Computed values

At the DFT-r2SCAN level, the (110) facet of BaSrCu₂O₄ (space group Amm2, no. 38) (terminated by BaSrCu₂O₄ over BaSrCu₂O₄, from the bulk band edges) shows an electron affinity (EA) of 2.7 eV.
According to DFT-r2SCAN, a self-trapped electron in Ge7Si25 (space group P1) (remark: no self-trapped carrier was found) has a polaron binding energy of 0.00 eV.
According to DFT-HSE06, a chlorine atom occupying a sulfur lattice site (ClS) in r-BS (space group R3̄m, no. 166) has an ε(0/+1) − Ev of 1.65 eV and an Ec − ε(0/+1) of 1.31 eV.
At the DFT-r2SCAN level, the (100) facet of La₆SnBi (space group P4/mmm, no. 123) (terminated by 4 La over La₂SnBi) shows a work function φ of 3.0 eV.
At the r2SCAN+rVV10 level, BiScBr6 (space group C2) shows an out-of-plane distance between a layer's outermost nuclei of 3.14 angstrom, a layer-to-layer distance in the crystal of 6.30 angstrom and a shortest interlayer contact of 3.81 angstrom.
At the DFT-r2SCAN level, the (021) surface of Ti5B6 (space group Cmmm) (ending in half a plane of Ti over Ti, Ti and B) shows an isotropic part of the surface stress tensor (positive for tension) of 1.2 N/m.
According to r2SCAN with HSE06 band edges, a zirconium atom occupying an yttrium lattice site (ZrY) in X2-Y₂SiO₅ (space group C2/c, no. 15) (Wyckoff site 8f, x = 0.14, y = 0.12, z = 0.84, optimal growth conditions for forming this defect) has a formation energy (charge +1, Fermi level at VBM) of -4.01 eV, a formation energy (charge 0, Fermi level at VBM) of 1.40 eV and a formation energy (charge -1, Fermi level at VBM) of 7.49 eV.
According to r2SCAN with HSE06 band edges, a silicon atom occupying a nitrogen lattice site (SiN) in Al₆C₃N₂ (space group R3̄m, no. 166) has an ε(−1/0) − Ev of 0.16 eV and an Ec − ε(−1/0) of 0.25 eV.